Calculated properties

Q: What does PBEsol ΔSCF on HSE06 geometries give for a C atom (bonded to 1 C at 1.66 Å and 3 Si at 1.88 to 1.94 Å; bonded to the added C; 1.3 Å into the 4H-SiC from the interface) at C on Si's site (charge 0; 2.0 Å into the 4H-SiC from the interface) in a stack of SiO2/4H-SiC(1-100) stack (remark: atoms' shifts narrowly missed their lab check; one small model of the interface)?
A: The C 1s CLS vs. the mean BE inside defect-free 4H-SiC is 0.68 eV, the initial-state term of the C 1s XPS chemical shift, measured from the mean peak position within the 4H-SiC of the defect-free model is 0.59 eV and the final-state term of ΔBE(C 1s) vs. avg. BE inside defect-free 4H-SiC is 0.09 eV.

Task: estimate the r2SCAN ΔSCF on r2SCAN+rVV10 geometries result for a C atom (in C4H12N, which has no bond to the surface; bonded to 2 H, N and C; one of 2 alike) of reacted HNEt2 (turned into C4H12N (with H from the slab, with no bond to the surface)) on hydroxylated α-quartz SiO2(0001) (9.7 geminal OH/nm²) (θ = 0.70 nm⁻²) (remark: not checked against measurements; other products may be lower).
Answer: core-level C 1s binding-energy shift (relative to C bonded to 2 H, N and C in gaseous HNEt2) 1.20 eV, initial-state part of the C 1s shift (relative to C bonded to 2 H, N and C in gaseous HNEt2) 1.87 eV and final-state (screening) part of the C 1s shift (relative to C bonded to 2 H, N and C in gaseous HNEt2) -0.67 eV

Q: What does HSE06 ΔSCF on r2SCAN+rVV10 geometries give for a C atom (bonded to 3 H and C; one of 6 alike) of intact adsorbed W(NtBu)2(NMe2)2 on hydroxylated m-HfO2(-111) with terminal and bridging OH coverages of 2.3 and 2.3 nm⁻² (θ = 0.57 nm⁻²) (remark: not checked against measurements; at best metastable, as a reacted form is lower)?
A: The core-level C 1s binding-energy shift (relative to C bonded to 3 H and C in gaseous W(NtBu)2(NMe2)2) is 0.11 eV.

Task: estimate the HSE06 ΔSCF on r2SCAN+rVV10 geometries result for a C atom (bonded to 3 H and C; 2.7 Å above the adsorbate-free surface's top heavy atom) of intact adsorbed GaEt3 on (0001) surface of β-Si3N4 with OH and NH coverages of 6.0 and 6.0 nm⁻² (θ = 0.67 nm⁻²) (remark: not checked against measurements; the surface is metastable, as it has a lower form).
Answer: BE(C 1s) − BE(C 1s of C bonded to 3 H and C in gaseous GaEt3) -1.04 eV

Task: estimate the HSE06 ΔSCF on r2SCAN+rVV10 geometries result for a C atom (in C2H6GaO; bonded to 2 H, C and Ga) of the adsorbed product of the step O-GaEt2* + H2O → O-GaEt(OH)* + C2H6 (earlier: GaEt3 binds at O-H and loses Et as C2H6) on amorphous InGaZnO4 with 6.9 OH groups/nm² (θ = 0.86 nm⁻²) (remark: not checked against measurements; one small patch, and a learned potential made the glass; the surface is metastable, as it has a lower form; the product may have lower forms).
Answer: ΔBE(C 1s) relative to C bonded to 2 H, C and Ga in gaseous GaEt3 -0.66 eV

Q: What does PBEsol ΔSCF on r2SCAN+rVV10 geometries give for a C atom (in C3H8N; bonded to 3 H and C) of the adsorbed product of the step Zr(NEtMe)4 → Zr(NEtMe)3* + NEtMe* on clean TiN(100) (θ = 0.86 nm⁻²) (remark: not checked against measurements; the product may have lower forms; the hole is probably overscreened in this small cell)?
A: The core-level C 1s binding-energy shift (relative to C bonded to 3 H and C in gaseous Zr(NEtMe)4, after adding the adsorbate-free surface's work function) is -1.47 eV.

Task: estimate the HSE06 ΔSCF on r2SCAN+rVV10 geometries result for a C atom (bonded to 3 H and C; one of 4 alike) of intact adsorbed SiH2(NEt2)2 on bare Si(100), with buckled dimers (p(2×2)) (coverage 0.42 per nm²) (remark: not checked against measurements; partly dissociated, with a bond stretched by over 18%; at best metastable, as a reacted form is lower).
Answer: C 1s CLS referenced to C bonded to 3 H and C in the free SiH2(NEt2)2 molecule -0.14 eV

Task: estimate the r2SCAN ΔSCF on r2SCAN+rVV10 geometries result for a C atom (bonded to H, N and C; C-N 1.35 Å, C-C 1.38 Å) of intact adsorbed pyridine on AlN (0001) face with adsorbed fluorine (F/top-layer Al atomic ratio = 0.75) (θ = 1.00 nm⁻²) (remark: not checked against measurements; the slab has an unscreened polarization field; a bond of the surface opens).
Answer: C 1s CLBE shift referenced to the C bonded to H, N and C in the free pyridine molecule 0.15 eV, initial-state part of the C 1s shift (relative to C bonded to H, N and C in gaseous pyridine) 1.41 eV and final-state (screening) part of the C 1s shift (relative to C bonded to H, N and C in gaseous pyridine) -1.26 eV